First-principles data

a learned potential, harmonic, on a structure that the potential relaxed and DFT didn't run on Ca2SiO4 [Pna2_1, No. 33] finished: lowest zone-center optical phonon frequency (MLIP, imaginary shown as negative) = 81 1/cm, maximum phonon frequency at Γ from a machine-learned interatomic potential (no NAC) = 1045 1/cm, lowest phonon frequency at cell-doubling wavevectors from a machine-learning potential (negative if imaginary) = 47 1/cm, phonon ω_max (MLIP) = 1074 1/cm, mean phonon frequency ⟨ω⟩ (MLIP) = 414 1/cm, MLIP ratio of the top to the bottom of the first phonon gap (1 if gapless) = 1.1
a learned potential, harmonic, on a structure that the potential relaxed and DFT didn't run on K2NaI3O9 [P3c1, No. 158], element: K finished: lowest zone-center optical phonon frequency (MLIP, imaginary shown as negative) = 41 1/cm, maximum phonon frequency at Γ from a machine-learned interatomic potential (no NAC) = 817 1/cm, lowest phonon frequency at cell-doubling wavevectors from a machine-learning potential (negative if imaginary) = 24 1/cm, largest imaginary phonon frequency from a machine-learning potential (given as negative, 0 if none) = 0 1/cm, phonon ω_max (MLIP) = 846 1/cm, mean phonon frequency ⟨ω⟩ (MLIP) = 301 1/cm
a learned potential, harmonic, on a structure that the potential relaxed and DFT didn't run on TaCrH3 [P4/nmm], element: H finished: lowest zone-center optical phonon frequency (MLIP, imaginary shown as negative) = 91 1/cm, maximum phonon frequency at Γ from a machine-learned interatomic potential (no NAC) = 1428 1/cm, lowest phonon frequency at cell-doubling wavevectors from a machine-learning potential (negative if imaginary) = 51 1/cm, largest imaginary phonon frequency from a machine-learning potential (given as negative, 0 if none) = 0 1/cm, phonon ω_max (MLIP) = 1492 1/cm, mean phonon frequency ⟨ω⟩ (MLIP) = 842 1/cm
PET-MAD, harmonic (on a structure that the potential relaxed and DFT didn't) run on TaW2H8 [P4/mmm, No. 123], element: H finished: lowest zone-center optical phonon frequency (MLIP, imaginary shown as negative) = 109 1/cm, maximum phonon frequency at Γ from a machine-learned interatomic potential (no NAC) = 1526 1/cm, lowest phonon frequency at cell-doubling wavevectors from a machine-learning potential (negative if imaginary) = 66 1/cm, largest imaginary phonon frequency from a machine-learning potential (given as negative, 0 if none) = 0 1/cm, phonon ω_max (MLIP) = 1551 1/cm, mean phonon frequency ⟨ω⟩ (MLIP) = 945 1/cm
a learned potential, harmonic, on a structure that the potential relaxed and DFT didn't run on LuRhSn [P-62m, No. 189], element: Sn finished: lowest zone-center optical phonon frequency (MLIP, imaginary shown as negative) = 80 1/cm, maximum phonon frequency at Γ from a machine-learned interatomic potential (no NAC) = 191 1/cm, lowest phonon frequency at cell-doubling wavevectors from a machine-learning potential (negative if imaginary) = -46 1/cm, largest imaginary phonon frequency from a machine-learning potential (given as negative, 0 if none) = -46 1/cm, phonon ω_max (MLIP) = 208 1/cm
a learned potential, harmonic, on a structure that the potential relaxed and DFT didn't run on Na2Cu2Sn15 [F-43m, No. 216], element: Na finished: lowest zone-center optical phonon frequency (MLIP, imaginary shown as negative) = -14 1/cm, maximum phonon frequency at Γ from a machine-learned interatomic potential (no NAC) = 187 1/cm, lowest phonon frequency at cell-doubling wavevectors from a machine-learning potential (negative if imaginary) = -26 1/cm, largest imaginary phonon frequency from a machine-learning potential (given as negative, 0 if none) = -26 1/cm, phonon ω_max (MLIP) = 188 1/cm
PET-MAD, harmonic, on a structure that the potential relaxed and DFT didn't run on W4SnB2 [I4/mcm, No. 140], element: Sn finished: lowest zone-center optical phonon frequency (MLIP, imaginary shown as negative) = 73 1/cm, maximum phonon frequency at Γ from a machine-learned interatomic potential (no NAC) = 634 1/cm, lowest phonon frequency at cell-doubling wavevectors from a machine-learning potential (negative if imaginary) = 59 1/cm, largest imaginary phonon frequency from a machine-learning potential (given as negative, 0 if none) = 0 1/cm, phonon ω_max (MLIP) = 634 1/cm, mean phonon frequency ⟨ω⟩ (MLIP) = 261 1/cm
a learned potential, harmonic, on a structure that the potential relaxed and DFT didn't run on TiCrH3 [P4/nmm, No. 129], element: H finished: lowest zone-center optical phonon frequency (MLIP, imaginary shown as negative) = 155 1/cm, maximum phonon frequency at Γ from a machine-learned interatomic potential (no NAC) = 1421 1/cm, lowest phonon frequency at cell-doubling wavevectors from a machine-learning potential (negative if imaginary) = 75 1/cm, largest imaginary phonon frequency from a machine-learning potential (given as negative, 0 if none) = 0 1/cm, phonon ω_max (MLIP) = 1442 1/cm, mean phonon frequency ⟨ω⟩ (MLIP) = 873 1/cm
a learned potential, harmonic, on a structure that the potential relaxed and DFT didn't run on CaRh4Si6 [P-6m2, No. 187] finished: lowest zone-center optical phonon frequency (MLIP, imaginary shown as negative) = 115 1/cm, maximum phonon frequency at Γ from a machine-learned interatomic potential (no NAC) = 382 1/cm, lowest phonon frequency at cell-doubling wavevectors from a machine-learning potential (negative if imaginary) = -103 1/cm, largest imaginary phonon frequency from a machine-learning potential (given as negative, 0 if none) = -103 1/cm, phonon ω_max (MLIP) = 398 1/cm
a learned potential, harmonic, on a structure that the potential relaxed and DFT didn't run on B33 HfPt finished: lowest zone-center optical phonon frequency (MLIP, imaginary shown as negative) = 94 1/cm, maximum phonon frequency at Γ from a machine-learned interatomic potential (no NAC) = 162 1/cm, lowest phonon frequency at cell-doubling wavevectors from a machine-learning potential (negative if imaginary) = 22 1/cm, largest imaginary phonon frequency from a machine-learning potential (given as negative, 0 if none) = 0 1/cm, phonon ω_max (MLIP) = 168 1/cm, mean phonon frequency ⟨ω⟩ (MLIP) = 115 1/cm
PET-OMAD, harmonic (on a structure that the potential relaxed and DFT didn't) run on BaAl2Te4 [C222], element: Ba finished: lowest zone-center optical phonon frequency (MLIP, imaginary shown as negative) = 47 1/cm, maximum phonon frequency at Γ from a machine-learned interatomic potential (no NAC) = 368 1/cm, lowest phonon frequency at cell-doubling wavevectors from a machine-learning potential (negative if imaginary) = 25 1/cm, largest imaginary phonon frequency from a machine-learning potential (given as negative, 0 if none) = 0 1/cm, phonon ω_max (MLIP) = 379 1/cm, mean phonon frequency ⟨ω⟩ (MLIP) = 137 1/cm
PET-MAD, harmonic, on a structure that the potential relaxed and DFT didn't run on LiSr2CuP2 [Pmmn] finished: lowest zone-center optical phonon frequency (MLIP, imaginary shown as negative) = 84 1/cm, maximum phonon frequency at Γ from a machine-learned interatomic potential (no NAC) = 438 1/cm, lowest phonon frequency at cell-doubling wavevectors from a machine-learning potential (negative if imaginary) = 56 1/cm, largest imaginary phonon frequency from a machine-learning potential (given as negative, 0 if none) = 0 1/cm, phonon ω_max (MLIP) = 442 1/cm, mean phonon frequency ⟨ω⟩ (MLIP) = 195 1/cm
a learned potential, harmonic, on a structure that the potential relaxed and DFT didn't run on LiYPt2As2 [P6_3/mmc, No. 194], at: M finished: lowest zone-center optical phonon frequency (MLIP, imaginary shown as negative) = 31 1/cm, maximum phonon frequency at Γ from a machine-learned interatomic potential (no NAC) = 354 1/cm, lowest phonon frequency at cell-doubling wavevectors from a machine-learning potential (negative if imaginary) = 19 1/cm, largest imaginary phonon frequency from a machine-learning potential (given as negative, 0 if none) = 0 1/cm, phonon ω_max (MLIP) = 357 1/cm, mean phonon frequency ⟨ω⟩ (MLIP) = 166 1/cm
a learned potential, harmonic, on a structure that the potential relaxed and DFT didn't run on PbLuInS4 [Pnma, No. 62], element: Pb finished: lowest zone-center optical phonon frequency (MLIP, imaginary shown as negative) = 25 1/cm, maximum phonon frequency at Γ from a machine-learned interatomic potential (no NAC) = 341 1/cm, lowest phonon frequency at cell-doubling wavevectors from a machine-learning potential (negative if imaginary) = 21 1/cm, largest imaginary phonon frequency from a machine-learning potential (given as negative, 0 if none) = 0 1/cm, phonon ω_max (MLIP) = 343 1/cm, mean phonon frequency ⟨ω⟩ (MLIP) = 170 1/cm
a learned potential, harmonic, on a structure that the potential relaxed and DFT didn't run on Sr2Pt2Al [Immm, No. 71] finished: lowest zone-center optical phonon frequency (MLIP, imaginary shown as negative) = 91 1/cm, maximum phonon frequency at Γ from a machine-learned interatomic potential (no NAC) = 321 1/cm, lowest phonon frequency at cell-doubling wavevectors from a machine-learning potential (negative if imaginary) = 47 1/cm, largest imaginary phonon frequency from a machine-learning potential (given as negative, 0 if none) = 0 1/cm, phonon ω_max (MLIP) = 339 1/cm, mean phonon frequency ⟨ω⟩ (MLIP) = 132 1/cm
a learned potential, harmonic, on a structure that the potential relaxed and DFT didn't run on Te7O12F4 [C2] finished: lowest zone-center optical phonon frequency (MLIP, imaginary shown as negative) = 22 1/cm, maximum phonon frequency at Γ from a machine-learned interatomic potential (no NAC) = 825 1/cm, lowest phonon frequency at cell-doubling wavevectors from a machine-learning potential (negative if imaginary) = -9 1/cm, phonon ω_max (MLIP) = 873 1/cm